{"formula": "amorphous silicon aluminum oxynitride (Si0.89Al0.11O1.694N0.168)", "xc": "r²SCAN+rVV10", "remark": "a learned potential made the glass", "density ρ [g/cm^3]": 2.324, "Young's modulus [GPa]": 78.9, "mean cation coordination number": 3.97, "bond length averaged over all bonds [angstrom]": 1.646, "formation energy per atom [eV atom⁻¹]": -2.76}
{"formula": "amorphous Sb0.36Se0.36As0.28", "xc": "r²SCAN+rVV10", "remark": "a learned potential made the glass", "density ρ [g/cm^3]": 5.313, "Young's modulus [GPa]": 24.0, "CN_avg": 2.74, "bond length averaged over all bonds [angstrom]": 2.634, "formation energy per atom [eV atom⁻¹]": -0.0427}
{"formula": "amorphous Te0.34Ge0.33Si0.33", "xc": "DFT-r2SCAN", "remark": "a learned potential made the glass", "low-frequency dielectric constant": 17.3}
{"formula": "amorphous Si0.78K0.22Ox", "xc": "DFT-r2SCAN", "remark": "a learned potential made the glass", "low-frequency dielectric constant": 5.10}
{"formula": "amorphous S0.55Ge0.3Te0.15", "xc": "r²SCAN+rVV10", "remark": "a learned potential made the glass", "density ρ [g/cm^3]": 3.306, "Young's modulus [GPa]": 16.3, "CN_avg": 2.60, "bond length averaged over all bonds [angstrom]": 2.306, "formation energy per atom [eV atom⁻¹]": -0.223}
{"formula": "amorphous Ta56Sc44 oxide", "xc": "r²SCAN with HSE06's shift", "remark": "a learned potential made the glass", "calculated E_Tauc [eV]": 4.78, "optical constant n at 633 nm": 2.122}
{"formula": "amorphous Hf0.62Si0.19Mg0.13Al0.06O1.84", "xc": "r²SCAN+rVV10", "remark": "a learned potential made the glass", "density ρ [g/cm^3]": 7.254, "Young's modulus [GPa]": 128, "mean cation coordination number": 5.64, "bond length averaged over all bonds [angstrom]": 2.015, "formation energy per atom [eV atom⁻¹]": -3.46}
{"formula": "amorphous Ta0.57Ga0.34La0.09O2.07", "xc": "r²SCAN+rVV10", "remark": "a learned potential made the glass", "density ρ [g/cm^3]": 6.644, "Young's modulus [GPa]": 81.3, "mean cation coordination number": 5.31, "bond length averaged over all bonds [angstrom]": 1.997, "formation energy per atom [eV atom⁻¹]": -2.80}